First-principles data

Within ωB97M-V/C-PCM//B3LYP-D4, the aqueous cleavage of the Si-O bond of Si(C2H5)(OH)2-OSiH3 (a cluster model of a low-k film or a silane's monolayer) by HF2⁻ (3 extra explicit H2O, [etchant] = 1 M, associative pathway) (remark: this method missed its lab check) is found to have a Gibbs energy of the reactant complex relative to the separated reactants (25 °C) of 11.5 kJ/mol, a Gibbs energy of the first transition state relative to the separated reactants (Si-F forms, 25 °C) of 63.4 kJ/mol, a Gibbs energy of the intermediate relative to the separated reactants (adduct, 25 °C) of 51.6 kJ/mol, a Gibbs energy of the second transition state relative to the separated reactants (Si-O breaks and H transfer, 25 °C) of 60.5 kJ/mol and a Gibbs energy of the product complex relative to the separated reactants (25 °C) of 19.2 kJ/mol.
An O atom (bonded to 3 In and 1 Zn at 2.06 to 2.22 Å) in amorphous In-Zn-O with In:Zn = 1:2 (no defects, quench #1) was studied in r²SCAN with semicore states (remark: such values missed their lab check; a learned potential made the glass), where its quadrupole coupling C_Q of ¹⁷O equals 2.48 MHz.
Within r²SCAN+rVV10, Mn-doped, O-deficient tetragonal ZrO2 (P42/nmc) with Mn on 9.38% of cation sites and compensating vacancies on 4.69% of O sites (cell and ions relaxed to zero stress, single Zr29Mn3O61 SQS cell) (remark: this method missed its lab check; an electronic state is unsure) is found to have a mean static permittivity (at fixed strain) of 40.7, a lowest principal static permittivity (at fixed strain) of 22.9, a middle principal static permittivity (at fixed strain) of 45.9 and a highest principal static permittivity (at fixed strain) of 53.3.
the interfacial hydrogen interstitial in coincidence-matched Al3Sc(111)/Ti(0001) (one solute per 0.87 nm² of interface, lattice-matched at 1:4 surface cells with a 0° twist, mismatch strain of -1.6% and -1.6% taken up by Ti) was studied in PBEsol (remark: the same calculation in r2SCAN missed its lab check; an idealized interface, with no sites tried inside the Ti; the conductor would break within itself first), where its Rice-Wang change in the work of separation per solute atom (negative if embrittling) (solute on the Ti fracture surface) equals -0.42 eV.
Within LAK on r²SCAN geometries, an O atom (bonded to 1 Ga and 3 Zn; 3.13 Å from the defect) at interstitial H (charge -1; as a hydroxyl; nearest metals Ga at 2.4 Å, Zn at 2.5 Å, Zn at 2.5 Å, In at 2.5 Å and Zn at 2.6 Å) in amorphous In-Ga-Zn oxide (In:Ga:Zn = 2:1:3) (remark: such values missed their lab check; a learned potential made the glass; it may ionize in a larger cell; metals trap two of the electrons, and in HSE06 such forms are almost never as stable as charge +1; includes a lasting rearrangement of the glass) is found to have a quadrupole coupling C_Q of ¹⁷O of -1.73 MHz.
Within r²SCAN+rVV10, the reaction O-TaCl4* + H2O → O-TaCl3(OH)* + HCl (co-reactant's ligand exchange; following O-H* + TaCl5 → O-TaCl4* + HCl; the grafted Ta is bonded to one O and one OH of the surface) on amorphous InGaZnO4 with 6.9 OH per nm² (1.16 nm² cell) (remark: one patch of a glass that a learned potential made) is found to have a zero-point correction to the transition-state energy (relative to the separated reactants) of 0.09 eV and a zero-point correction to the reaction energy (from the separated reactants to the separated products) of -0.07 eV.
A surface Ru atom (bonded to H, 6 Al and 4 Ru, and to C of the adsorbate; 0.1 Å above the adsorbate-free surface's top heavy atom; one of 2 alike) beside reacted Ru(EtCp)2 (split into C14H17Ru (on Al and Ru) and H (on Ru)) on clean (110)-oriented RuAl surface (1.00 nm⁻² coverage) was studied in r²SCAN on r²SCAN+rVV10 geometries (remark: other products may be lower), where its Bader charge of Ru (ground state) equals -1.44 e, its Bader charge of Ru (with the core hole, counting its charge) equals -1.32 e and its range of the initial-state Ru 3d5/2 shifts over the like atoms (highest less lowest) equals 0.11 eV.
A surface C atom (bonded to 3 H, and to C of the adsorbate; 0.5 Å above the adsorbate-free surface's top heavy atom) beside reacted CO (turned into C2H3O (with CH3 from the slab, on Si)) on (101) surface of α-cristobalite SiO2 with Si-CH3 groups at a coverage of 4.9 nm⁻² (0.61 nm⁻² coverage) was studied in PBEsol ΔSCF on r²SCAN+rVV10 geometries (remark: its lab check passed, but had no case like this; other products may be lower), where its core-level C 1s binding energy (from the vacuum level of the adsorbate-free surface, calibrated to one measured line) equals 289.88 eV.
Within DD-RSH-CAM, the Ta interstitial (Ta_i) in monoclinic hafnium(IV) oxide (P21/c) (remark: a lower state may be missing; spin-orbit coupling matters here, and is left out; less sure for a partly filled d or f shell; this method missed its lab check) is found to have a transition level above valence band (+4/+3) of 3.75 eV, a transition level below conduction band (+4/+3) of 3.03 eV, a transition level above valence band (+3/+2) of 4.09 eV, a transition level below conduction band (+3/+2) of 2.69 eV, a transition level above valence band (+2/+1) of 4.88 eV and a transition level below conduction band (+2/+1) of 1.91 eV.
The reaction 1/2 F2(g) → F(surface) on F/Al(111) with 7.3 F atoms nm⁻² adsorbed on the originally clean surface (0.83 nm² supercell) was studied in RPBE//r²SCAN+rVV10 (remark: r2SCAN+rVV10 missed its lab check; a rebuilt layer, which a real surface needn't reach), where its mean reaction energy (from zero up to this coverage) equals -4.08 eV and its mean reaction energy (from 4.8 per nm² up to this coverage) equals -4.12 eV.
the reaction Co(Cp)* → Co(cyclo[CCHCHCHCH])* + H* on Co/Si-terminated CoSi(100) precovered with 13.7 Si per nm² (supercell area of 1.17 nm²) was studied in optB88-vdW//rev-vdW-DF2 (remark: the same calculation in rev-vdW-DF2 missed its lab check on clean surfaces' barriers; the surface itself rearranges; the layer rearranges into a higher form than its reference, and a lower one may exist), where its activation barrier from the adsorbed reactant equals 1.91 eV.
Within r2SCAN, a single F atom inserted into amorphous Ti37Al27C36 (in one cell, at the highest saddle of the easiest endless path, with nearby atoms Al 1.78, Ti 2.06, Al 2.21 Å away) (remark: a learned potential made the glass) is found to have an imaginary vibrational frequency of F in the fixed host (lowest of three modes) of 83 cm⁻¹, a vibrational frequency of F in the fixed host (middle of three modes) of 175 cm⁻¹ and a vibrational frequency of F in the fixed host (highest of three modes) of 493 cm⁻¹.